Simulation summary

ordered Hf0.5Zr0.5O2 (P2_1, monoclinic), Rh on the Zr site (Rh_Zr), ordered alloy, chemical potentials referenced to the elemental phases by HSE (remark: not converged with the cell's size; a hybrid suits this metal reservoir poorly; not checked against measurements) => formation energy with Fermi level at valence band top (charge +3) 7.96 eV
zeta-niobium pentoxide, Ni on the Nb site (Ni_Nb), optimal growth conditions for doping, Ni at -1.73 eV and Nb at -7.36 eV on a chemical-potential scale where the pure elements are 0 by r2SCAN with HSE06 band edges (remark: not checked against measurements) => formation energy with Fermi level at valence band top (charge +3) 0.60 eV, formation energy with Fermi level at valence band top (charge +2) 1.41 eV, formation energy with Fermi level at valence band top (charge +1) 2.69 eV, formation energy with Fermi level at valence band top (charge 0) 4.09 eV, formation energy with Fermi level at valence band top (charge -1) 5.49 eV, formation energy with Fermi level at valence band top (charge -2) 7.28 eV
rhombohedral lanthanum aluminate (R-3c, rhombohedral), Co on the Al site (Co_Al), optimal growth conditions for doping, Co at 0 eV and Al at -5.19 eV on a chemical-potential scale where the pure elements are 0 by r2SCAN with HSE06 band edges (remark: not converged with the cell's size; not checked against measurements) => formation energy with Fermi level at valence band top (charge +2) -1.97 eV
ordered AlSb0.5As0.5 (P-4m2, tetragonal), interstitial Fe (Fe_i), ordered phase of the alloy, optimal growth conditions for incorporation, Fe chemical potential -0.1 eV relative to its elemental reference by r2SCAN+rVV10 with HSE06 band edges (remark: a lower state may be missing; not checked against measurements) => formation energy with Fermi level at valence band top (charge +2) 1.17 eV, formation energy with Fermi level at valence band top (charge +1) 1.14 eV, formation energy with Fermi level at valence band top (charge 0) 2.25 eV, formation energy with Fermi level in mid gap 1.80 eV
ordered Mg0.125Zn0.875Se (F-43m, cubic), Bi on the Mg site (Bi_Mg), alloy with ordered site occupancies, growth conditions best suited to forming the defect, μ_Bi − μ_Bi(elemental) = 0 eV, μ_Mg − μ_Mg(elemental) = -2.23 eV by r2SCAN with HSE06 band edges (remark: not checked against measurements) => formation energy with Fermi level at valence band top (charge +1) -0.03 eV, formation energy with Fermi level in mid gap 1.22 eV
Bi3SbTe6 (R-3m, rhombohedral), interstitial Ag (Ag_i), ordered phase of the alloy, optimal growth conditions for incorporation, Ag chemical potential -0.01 eV relative to its elemental reference by r2SCAN+rVV10 with HSE06 band edges + a hydrogenic model with r2SCAN's band mass (remark: a lower state may be missing; not checked against measurements) => formation energy with Fermi level at valence band top (charge 0) 0.73 eV
stibnite (antimony trisulfide), Mo on the Sb site (Mo_Sb), substituting at Wyckoff site 4c with 5 S around it at a mean 2.70 Å, best-case growth environment for doping, Mo at -1.92 eV and Sb at 0 eV versus their elemental reservoirs by r2SCAN+rVV10 with HSE06 band edges (remark: not checked against measurements) => formation energy with Fermi level at valence band top (charge -3) 6.57 eV, formation energy with Fermi level in mid gap 1.79 eV